| Formula | System | Functional | Remark | Result |
|---|---|---|---|---|
| amorphous HfO₂ with 6.7 OH/nm² | reaction O-H* + BuCCH → O-(BuCCH·H)* (BuCCH = 1-hexyne), 1.19 nm² cell | r2SCAN+rVV10 | one patch of a glass that a learned potential made | Bader partial charge on the reacting H atom in the transition-state structure 0.61 e; Bader partial charge on the reacting C atom in the transition-state structure -0.42 e |
| amorphous Si3N4 with 4.3 NH2 and 4.3 NH per nm² | reaction N-H* + MoCl5 → N-MoCl4* + HCl at a full inhibitor layer of butylamine (bound by BuNH2 → C4H11N*; 1.7 per nm²), less one molecule per cell,, 1.16 nm² cell | r2SCAN+rVV10 | an unconfirmed saddle; one patch of a glass that a learned potential made; the slab has a lower form | Bader partial charge on the reacting H atom in the transition-state structure 0.49 e; Bader partial charge on the reacting Mo atom in the transition-state structure 2.17 e; Bader partial charge on the reacting Cl atom in the transition-state structure -0.55 e |